Relaxed structures from a DFT study of Li on Ga's site next to Sc on Ga's site in GaN (P63mc)

They can include metastable forms, forms that only their symmetry keeps from distorting, and reference structures, such as a clean host or a free molecule. Many lattices were held, and may come from another functional. Learned potentials proposed many of the starting structures, and made any amorphous part.

A supercell with the defect (76 Ga, 1 Li, 78 N and 1 Sc atoms), relaxed in HSE06:
156
Lattice="11.1438 -2.7574 5.1846 -1.592 -8.2721 10.3692 6.3679 -5.5148 -10.3692" pbc="T T T"
N 7.956 -6.436 -8.412
Ga 6.339 -7.341 -7.796
N 6.369 -7.36 -5.828
N 9.539 -7.358 -5.824
N 12.691 -7.366 -5.84
N 4.774 -4.595 -5.594
Ga 6.375 -9.197 -5.193
Ga 4.772 -6.501 -5.184
Ga 7.954 -6.438 -5.186
Ga 11.124 -6.437 -5.192
N 15.897 -9.261 -3.239
N 6.376 -9.188 -3.241
N 9.549 -9.196 -3.23
N 12.725 -9.208 -3.234
N 4.774 -6.442 -3.228
N 7.959 -6.435 -3.231
N 11.131 -6.436 -3.233
N 3.177 -3.678 -3.227
N 6.372 -3.677 -3.23
Li 16.018 -7.435 -2.666
Ga 4.777 -10.086 -2.6
Ga 7.957 -10.115 -2.59
Ga 11.136 -10.125 -2.593
Ga 14.342 -10.118 -2.604
Ga 6.373 -7.357 -2.59
Ga 9.538 -7.362 -2.591
Ga 12.684 -7.402 -2.575
Ga 4.778 -4.599 -2.599
Ga 7.966 -4.598 -2.596
N 6.461 -12.924 -0.666
N 4.776 -10.001 -0.667
N 7.959 -10.112 -0.635
N 11.143 -10.112 -0.638
N 14.316 -10.121 -0.639
N 9.55 -7.355 -0.639
N 12.726 -7.36 -0.636
N 3.172 -7.327 -0.639
N 6.379 -7.331 -0.641
N 4.779 -4.599 -0.647
N 7.964 -4.591 -0.645
N 11.147 -4.6 -0.643
N 3.197 -1.861 -0.639
Sc 4.765 -11.955 0.019
Ga 7.988 -11.959 0.007
Ga 11.153 -11.95 0.002
Ga 14.324 -11.958 -0.008
Ga 3.18 -9.158 -0.004
Ga 6.377 -9.162 0.006
Ga 9.55 -9.194 0.003
Ga 12.733 -9.203 0.007
Ga 4.779 -6.432 -0.003
Ga 7.965 -6.424 0.001
Ga 11.13 -6.433 0.005
Ga 14.273 -6.403 0.012
Ga 3.189 -3.688 0.001
Ga 6.369 -3.68 -0.005
Ga 1.608 -0.944 0.003
N 9.543 -14.707 1.95
N 14.323 -11.943 1.943
N 6.367 -3.681 1.946
N 9.551 -3.687 1.941
N 4.812 -11.908 2.04
N 7.977 -11.95 1.96
N 11.147 -11.946 1.955
N 3.193 -9.177 1.955
N 6.38 -9.168 1.958
N 9.553 -9.189 1.956
N 12.732 -9.19 1.956
N 1.593 -6.435 1.957
N 4.78 -6.43 1.951
N 7.965 -6.429 1.951
N 11.142 -6.434 1.954
N 3.186 -3.679 1.953
Ga 6.356 -12.858 2.6
Ga 9.555 -12.87 2.592
Ga 12.737 -12.864 2.579
Ga 4.791 -10.112 2.607
Ga 7.957 -10.111 2.589
Ga 11.139 -10.11 2.593
Ga 14.318 -10.111 2.595
Ga 9.548 -7.352 2.595
Ga 12.725 -7.356 2.599
Ga 3.191 -7.342 2.593
Ga 6.374 -7.344 2.595
Ga 1.593 -4.594 2.59
Ga 4.775 -4.595 2.591
Ga 7.959 -4.597 2.594
Ga 11.14 -4.595 2.597
Ga 3.172 -1.839 2.589
Ga 6.352 -1.845 2.576
N 14.218 -15.69 4.517
N 9.558 -12.87 4.55
N 12.737 -12.859 4.535
N 1.594 -10.101 4.547
N 7.96 -10.11 4.548
N 11.141 -10.108 4.548
N 3.182 -7.354 4.546
N 6.364 -7.354 4.548
N 9.55 -7.353 4.548
N 12.731 -7.348 4.548
N 1.594 -4.6 4.543
N 4.767 -4.601 4.544
N 7.935 -4.621 4.538
N 11.141 -4.593 4.544
N 6.389 -12.873 4.563
N 4.781 -10.087 4.567
Ga 12.692 -14.716 5.11
Ga 4.833 -11.915 5.177
Ga 7.973 -11.946 5.187
Ga 11.145 -11.945 5.178
Ga 3.19 -9.183 5.198
Ga 6.377 -9.182 5.192
Ga 9.55 -9.189 5.185
Ga 12.727 -9.18 5.188
Ga 1.595 -6.432 5.182
Ga 4.775 -6.436 5.184
Ga 7.953 -6.442 5.192
Ga 11.138 -6.427 5.191
Ga 3.181 -3.68 5.184
Ga 6.36 -3.688 5.177
Ga 9.519 -3.712 5.222
N 12.531 -14.595 7.06
N 7.966 -11.948 7.142
N 11.141 -11.942 7.138
N 3.18 -9.194 7.146
N 6.367 -9.2 7.146
N 9.55 -9.193 7.139
N 7.946 -6.459 7.143
N 1.598 -6.433 7.131
N 4.773 -6.443 7.137
N 11.15 -6.447 7.141
Ga 9.552 -12.869 7.776
Ga 12.753 -12.807 7.792
Ga 1.589 -10.108 7.784
Ga 4.774 -10.11 7.779
Ga 7.962 -10.109 7.782
Ga 11.141 -10.096 7.781
Ga 0.02 -7.366 7.772
Ga 3.183 -7.354 7.781
Ga 6.363 -7.362 7.778
Ga 9.551 -7.35 7.775
N 4.776 -10.115 9.73
N 7.964 -10.109 9.737
N 11.141 -10.107 9.735
N 3.208 -7.357 9.731
N 6.368 -7.359 9.731
N 9.554 -7.357 9.734
Ga 7.961 -11.949 10.364
Ga 11.136 -11.942 10.369
Ga 3.184 -9.194 10.366
Ga 6.365 -9.194 10.365
Ga 9.551 -9.189 10.386
N 11.143 -11.959 12.314
N 6.355 -9.19 12.316
N 9.549 -9.193 12.353
Ga 7.935 -10.129 12.95
